Simulation summary

Crystal & Symmetry & Case & Functional & Volume [Å³ per atom] \\
\hline
Sn6GeSi5 & P3m1 & -1.5% biaxial strain in the (11-20) plane & DFT (PBEsol) & 26.6 \\
tetragonal BiCu$_2$Mg$_2$Sb & P-4m2, no. 115 & - & BEEF-vdW & 21.8 \\